DFT results

[transition-state theory on r²SCAN+rVV10] clean Ru(0001) surface, bis(cyclopentadienyl)dimethylhafnium adsorbed, cell footprint 1.01 nm²: k_B T² d ln k_des/dT for molecular desorption at 250 °C = 1.95 eV, log10 of the pre-exponential for desorption of the adsorbed molecule without reaction, in s⁻¹, at 250 °C = 17.9, base-10 logarithm of the rate constant for desorption of the intact molecule in s⁻¹ at 150 °C = -5.3, base-10 logarithm of the rate constant for desorption of the intact molecule in s⁻¹ at 250 °C = -0.9, base-10 logarithm of the rate constant for desorption of the intact molecule in s⁻¹ at 350 °C = 2.1, base-10 logarithm of the rate constant for desorption of the intact molecule in s⁻¹ at 450 °C = 4.2
[transition-state theory on HSE06-D3(BJ)//r²SCAN+rVV10] amorphous Al2O3 surface with an OH density of 7.2 nm⁻², MoO2Cl2 adsorbed on a full inhibitor layer of methanesulfonic acid (bound by MeSO3H + OH* → CH3SO3* + H2O; 3.6 per nm²), less one molecule per cell,, cell footprint 1.11 nm² (remark: not checked against measurements; one patch of a glass that a learned potential made; the slab has a lower form; with estimated vibrations): k_B T² d ln k_des/dT for molecular desorption at 400 °C = 1.34 eV, base-10 logarithm of the rate constant for desorption of the intact molecule in s⁻¹ at 250 °C = 4.6, base-10 logarithm of the rate constant for desorption of the intact molecule in s⁻¹ at 400 °C = 7.5, base-10 logarithm of the rate constant for desorption of the intact molecule in s⁻¹ at 550 °C = 9.4
[transition-state theory on optB88-vdW//r²SCAN+rVV10] amorphous SiO2 surface with an OH density of 4.1 nm⁻², MoO2Cl2 adsorbed on a full inhibitor layer of acetylacetone (enol) (bound by Hacac → C5H7O2* + H*; 0.7 per nm²), cell footprint 1.45 nm² (remark: not checked against measurements; one patch of a glass that a learned potential made; the slab has a lower form; with estimated vibrations): k_B T² d ln k_des/dT for molecular desorption at 400 °C = 0.90 eV, base-10 logarithm of the rate constant for desorption of the intact molecule in s⁻¹ at 250 °C = 7.7, base-10 logarithm of the rate constant for desorption of the intact molecule in s⁻¹ at 400 °C = 9.7, base-10 logarithm of the rate constant for desorption of the intact molecule in s⁻¹ at 550 °C = 10.9
[transition-state theory on optB88-vdW//r²SCAN+rVV10] amorphous Si3N4, surface groups: 4.3 NH2/nm² + 4.3 NH/nm², MoO2Cl2 adsorbed on a full inhibitor layer of 1,2-ethanedithiol (bound by ethanedithiol + NH2* → C2H5S2* + NH3; 3.4 per nm²), less one molecule per cell,, cell footprint 1.16 nm² (remark: not checked against measurements; one patch of a glass that a learned potential made; the reference layer relaxed to a lower form; the slab has a lower form; with estimated vibrations): k_B T² d ln k_des/dT for molecular desorption at 400 °C = 0.87 eV, base-10 logarithm of the rate constant for desorption of the intact molecule in s⁻¹ at 250 °C = 10.4, base-10 logarithm of the rate constant for desorption of the intact molecule in s⁻¹ at 400 °C = 12.3
[transition-state theory on r²SCAN+rVV10] bare Cu(111), RuO4 adsorbed on a full inhibitor layer of diethyl sulfide (bound by Et2S → C4H9S* + ½ H2; 2.7 per nm²), 1.48 nm² cell (remark: not checked against measurements; the inhibitors move aside, over an unknown barrier; with estimated vibrations): k_B T² d ln k_des/dT for molecular desorption at 250 °C = 3.71 eV, log10 of the pre-exponential for desorption of the adsorbed molecule without reaction, in s⁻¹, at 250 °C = 17.0, base-10 logarithm of the rate constant for desorption of the intact molecule in s⁻¹ at 150 °C = -27.2, base-10 logarithm of the rate constant for desorption of the intact molecule in s⁻¹ at 250 °C = -18.7, base-10 logarithm of the rate constant for desorption of the intact molecule in s⁻¹ at 350 °C = -13.0
[transition-state theory on r²SCAN+rVV10] bare W(110), phenol adsorbed, 1.13 nm² cell: k_B T² d ln k_des/dT for molecular desorption at 250 °C = 3.19 eV, log10 of the pre-exponential for desorption of the adsorbed molecule without reaction, in s⁻¹, at 250 °C = 19.0, base-10 logarithm of the rate constant for desorption of the intact molecule in s⁻¹ at 150 °C = -19.0, base-10 logarithm of the rate constant for desorption of the intact molecule in s⁻¹ at 250 °C = -11.7, base-10 logarithm of the rate constant for desorption of the intact molecule in s⁻¹ at 350 °C = -6.8, base-10 logarithm of the rate constant for desorption of the intact molecule in s⁻¹ at 450 °C = -3.3
[transition-state theory on optB88-vdW//r²SCAN+rVV10] bare TiN(100) surface, MoO2Cl2 adsorbed on a full inhibitor layer of 3-hexyne (bound by hexyne → C6H9* + ½ H2; 2.8 per nm²), less one molecule per cell,, cell footprint 1.78 nm² (remark: not checked against measurements; its electronic state is in doubt; with estimated vibrations): k_B T² d ln k_des/dT for molecular desorption at 400 °C = 3.73 eV, base-10 logarithm of the rate constant for desorption of the intact molecule in s⁻¹ at 250 °C = -16.8, base-10 logarithm of the rate constant for desorption of the intact molecule in s⁻¹ at 400 °C = -8.8, base-10 logarithm of the rate constant for desorption of the intact molecule in s⁻¹ at 550 °C = -3.7
[transition-state theory on rev-vdW-DF2//r²SCAN+rVV10] monoclinic HfO2(-111) chlorinated to 2.3 Cl/nm² at terminal sites and 6.9 Cl/nm² at bridging sites, MoOCl4 adsorbed, cell footprint 1.31 nm² (remark: not checked against measurements; includes the strain of a crowded layer): k_B T² d ln k_des/dT for molecular desorption at 250 °C = 0.41 eV, base-10 logarithm of the rate constant for desorption of the intact molecule in s⁻¹ at 150 °C = 12.0, base-10 logarithm of the rate constant for desorption of the intact molecule in s⁻¹ at 250 °C = 12.9